DFT results

Within r2SCAN+rVV10, a C atom (bonded to 2 H, O and C) of intact adsorbed EtOH on a-Si3N4 carrying 4.3 F and 4.3 NH per square nanometre (adsorption density 0.86 nm⁻²) (remark: one small patch, and a learned potential made the glass; the surface is metastable, as it has a lower form) is found to have an interatomic distance between bonded C and H atoms of 1.09 Å, an interatomic distance between bonded C and O atoms of 1.46 Å, a carbon–carbon bond length of 1.51 Å and a height above the topmost non-hydrogen atom of the adsorbate-free surface of 1.2 Å. A C atom (bonded to H and 2 C) of intact adsorbed hexafluoroacetylacetone (enol) on clean AlN(10-10) (adsorption density 1.08 nm⁻²) was studied in r2SCAN+rVV10 (remark: at best metastable, as a reacted form is lower), where its interatomic distance between bonded C and H atoms equals 1.08 Å, its C-C bond length (min) equals 1.34 Å, its length of the longest carbon–carbon bond equals 1.51 Å and its height above the topmost non-hydrogen atom of the adsorbate-free surface equals 2.5 Å. A C atom (in C9H17N2Zr; bonded to H, 2 C and Zr; one of 5 alike) of the adsorbed product of the step Ge-H* + ZrCp(NMe2)3 → Ge-Zr(C5H5)(NMe2)2* + HNMe2 on H/Ge(100)-(2×1) (1 ML, one H per dimer atom) (adsorption density 0.78 nm⁻²) was studied in r2SCAN+rVV10 (remark: the product may have lower forms), where its interatomic distance between bonded C and H atoms equals 1.08 Å, its C-C bond length (min) equals 1.41 Å, its length of the longest carbon–carbon bond equals 1.42 Å, its interatomic distance between bonded C and Zr atoms equals 2.52 Å and its height above the topmost non-hydrogen atom of the adsorbate-free surface equals 3.8 Å. Within r2SCAN+rVV10, a C atom (bonded to 3 H and C; one of 4 alike) of intact adsorbed Hf(NEtMe)4 on hydroxylated m-HfO2(-111) with 2.3 terminal OH, 2.3 bridging OH and 2.3 H2O per nm² (adsorption density 0.76 nm⁻²) (remark: at best metastable, as a reacted form is lower; a bond of the surface opens) is found to have an interatomic distance between bonded C and H atoms of 1.09 Å, a carbon–carbon bond length of 1.53 Å and a height above the topmost non-hydrogen atom of the adsorbate-free surface of 4.6 Å. A C atom (in C10H10O3Y; bonded to H, 2 C and Y; C-C 1.41 to 1.42 Å, C-Y 2.61 Å; one of 7 alike) of the adsorbed product of the step O-Y(C5H5)2* + O3 → O-Y(C5H5)(C5H5O3)* (earlier: YCp3 binds at O-H and loses Cp as CpH) on α-cristobalite SiO2(101) with 4.9 single silanols per nm² (coverage 0.61 per nm²) was studied in r2SCAN+rVV10 (remark: the product may have lower forms), where its interatomic distance between bonded C and H atoms equals 1.08 Å and its height above the topmost non-hydrogen atom of the adsorbate-free surface equals 1.8 Å. A C atom (bonded to H, 2 C and Hf; one of 5 alike) of intact adsorbed HfCp(NMe2)3 on F/Si(100)-(2×1) (1 ML, one F per dimer atom) (adsorption density 0.85 nm⁻²) was studied in r2SCAN+rVV10 (remark: partly dissociated, with a bond stretched by over 18%; at best metastable, as a reacted form is lower), where its interatomic distance between bonded C and H atoms equals 1.08 Å, its C-C bond length (min) equals 1.41 Å, its length of the longest carbon–carbon bond equals 1.42 Å, its interatomic distance between bonded C and Hf atoms equals 2.53 Å and its height above the topmost non-hydrogen atom of the adsorbate-free surface equals 4.2 Å. Within r2SCAN+rVV10, a C atom (bonded to 3 H and Si; one of 2 alike) of intact adsorbed SiMe2Cl2 on O-covered Ir(111) (0.25 ML, fcc sites, 2×2) (adsorption density 0.98 nm⁻²) (remark: at best metastable, as a reacted form is lower) is found to have an interatomic distance between bonded C and H atoms of 1.09 Å, an interatomic distance between bonded C and Si atoms of 1.84 Å and a height above the topmost non-hydrogen atom of the adsorbate-free surface of 2.7 Å. Within r2SCAN+rVV10, a C atom (in C6H14N; bonded to H, N and 2 C; one of 2 alike) of the adsorbed product of the step SiH3(NiPr2) → SiH3* + NiPr2* on adsorbate-free Al (111) facet (adsorption density 0.91 nm⁻²) (remark: the product may have lower forms) is found to have an interatomic distance between bonded C and H atoms of 1.09 Å, an interatomic distance between bonded C and N atoms of 1.47 Å, a carbon–carbon bond length of 1.53 Å and a height above the topmost non-hydrogen atom of the adsorbate-free surface of 3.6 Å. A C atom (in C4H10AlO; bonded to H, O and 2 C) of the adsorbed product of the step O-H* + AlMe2(OiPr) → O-AlMe(OiPr)* + CH4 on hydroxylated anatase TiO2(001), with 4.7 terminal OH per nm² (coverage 0.78 per nm²) was studied in r2SCAN+rVV10 (remark: the real surface's full reconstruction is left out; the product may have lower forms), where its interatomic distance between bonded C and H atoms equals 1.10 Å, its interatomic distance between bonded C and O atoms equals 1.45 Å, its carbon–carbon bond length equals 1.52 Å and its height above the topmost non-hydrogen atom of the adsorbate-free surface equals 2.6 Å. A C atom (bonded to 2 H, N and C) of intact adsorbed EtNH2 on a-Al2O3 functionalized with OH at 7.2 groups/nm² (adsorption density 0.90 nm⁻²) was studied in r2SCAN+rVV10 (remark: one small patch, and a learned potential made the glass; the surface is metastable, as it has a lower form), where its interatomic distance between bonded C and H atoms equals 1.09 Å, its interatomic distance between bonded C and N atoms equals 1.49 Å, its carbon–carbon bond length equals 1.52 Å and its height above the topmost non-hydrogen atom of the adsorbate-free surface equals 0.6 Å. Within r2SCAN+rVV10, a C atom (in C8H21N2Si; bonded to 2 H, N and C; C-N 1.49 Å, C-C 1.51 Å) of reacted SiH2(NEt2)2 (split into C8H21N2Si (on W) and H (on W)) on adsorbate-free W (110) facet (adsorption density 0.67 nm⁻²) (remark: other products may be lower) is found to have an interatomic distance between bonded C and H atoms of 1.10 Å and a height above the topmost non-hydrogen atom of the adsorbate-free surface of 3.3 Å.